First-principles data

* cubic Ag (Fm-3m, #225), In_Ag–Mn_Ag defect pair, separated by 4.11 Å, their lattice sites by 4.11 Å, 4 host atoms adjacent to both, 108-site supercell: r2SCAN meta-GGA shortest Mn-Ag distance 2.89 Å, displacement of Mn off the lattice site 0.00 Å